Computed values

Ba2AgAuSb2 [P-6m2] | optB88-vdW | density of states within about 0.4 eV of the Fermi energy 0.113 states/eV per atom
Hf8CN5 [P1], O_{N} (site 4 of 5), substituted fraction x = 1/10 | BEEF-vdW | density of states within about 0.4 eV of the Fermi energy 0.461 states/eV per atom
Ni3Pd2PtFe4 [P4mm] | BLYP | density of states within about 0.4 eV of the Fermi energy 0.946 states/eV per atom | spin polarisation near the Fermi level -52.44 % | highest spin magnetic moment among all atomic sites 2.882 Bohr magnetons
SrHf7C8 [P4/mmm], far pair | LDA | density of states within about 0.4 eV of the Fermi energy 0.288 states/eV per atom
InTa3B2 [P63/mmc] | vdW-DF3-opt2 | density of states within about 0.4 eV of the Fermi energy 0.296 states/eV per atom
NbHf4TiC6 [P3m1] | HSE06 | density of states within about 0.4 eV of the Fermi energy 0.154 states/eV per atom
AlAg5 [P4/mmm], neutral Al_{Ag} (site 3 of 3), calculated in a cell of 24 atoms | HSE12s | density of states within about 0.4 eV of the Fermi energy 0.223 states/eV per atom
Bi2FeZr3Sc3 [P-62m] | PBEsol | density of states within about 0.4 eV of the Fermi energy 1.164 states/eV per atom
La8SiBi5 [I-4] | PBEsol | density of states within about 0.4 eV of the Fermi energy 0.897 states/eV per atom
Y8P3Se4S [R-3m] | optB88-vdW | density of states within about 0.4 eV of the Fermi energy 0.357 states/eV per atom
Pd9TiMg2 [P4/mmm], neutral V_{Pd} (site 2 of 4), calculated in a cell of 48 atoms | r²SCAN+D3(BJ) | density of states within about 0.4 eV of the Fermi energy 0.760 states/eV per atom
Cu4Ca3 [R-3], neutral C_{i}, calculated in a cell of 28 atoms | HSE06 | density of states within about 0.4 eV of the Fermi energy 0.366 states/eV per atom
W4NbTa2 [Cm], Hf_{Ta} (8-fold site), substituted fraction x = 1/8 | vdW-DF-cx | density of states within about 0.4 eV of the Fermi energy 0.702 states/eV per atom
Al3PtY4 [Pmm2], neutral Al_{Pt}, calculated in a cell of 32 atoms | HSE06 | density of states within about 0.4 eV of the Fermi energy 0.620 states/eV per atom
CuAgO2 [I4122] | PBEsol | density of states within about 0.4 eV of the Fermi energy 0.512 states/eV per atom | isotropic shear modulus μ (Hill approximation) 16.99 GPa | VRH Young's modulus 49.00 GPa | mixing enthalpy with respect to P42/mmc AgO and P42/mmc CuO 5.472 meV per atom | polycrystalline Poisson's ratio ν (Hill average) 0.442
In2Pd4Ca [P42/mnm] | HSE06 | density of states within about 0.4 eV of the Fermi energy 0.382 states/eV per atom
IrV2Ti [P42/mmc] | r²SCAN+SOC | density of states within about 0.4 eV of the Fermi energy 0.794 states/eV per atom
Nb [Im-3m], Ce_{Nb}, substituted fraction x = 1/32 | HSE06 | density of states within about 0.4 eV of the Fermi energy 1.144 states/eV per atom
ZrTe3 [P21/m] | HSEsol | density of states within about 0.4 eV of the Fermi energy 0.217 states/eV per atom
PtNi5Al6 [P4/mmm], neutral Ni vacancy (site 3 of 3), 48-atom cell | v2-sregTM | density of states within about 0.4 eV of the Fermi energy 0.419 states/eV per atom
CuAu8Ge2 [C2/m], neutral Cu_{Ge}, calculated in a cell of 33 atoms | PBEsol | density of states within about 0.4 eV of the Fermi energy 0.296 states/eV per atom
Sn6Mn6Zr [P6/mmm], In_{Sn} (site 2 of 3), substituted fraction x = 1/18 | optB86b-vdW | density of states within about 0.4 eV of the Fermi energy 0.596 states/eV per atom | spin polarisation near the Fermi level 0.46 % | total spin magnetic moment of the cell 37.58 Bohr magnetons | highest spin magnetic moment among all atomic sites 2.223 Bohr magnetons
Au7Pd5Ba [Imm2], Pt_{Pd} (next to 7 Au and 3 Pd), 20% Pt doping | LDA | density of states within about 0.4 eV of the Fermi energy 0.512 states/eV per atom
WTaS3Se [Pm] | HISS | density of states within about 0.4 eV of the Fermi energy 0.278 states/eV per atom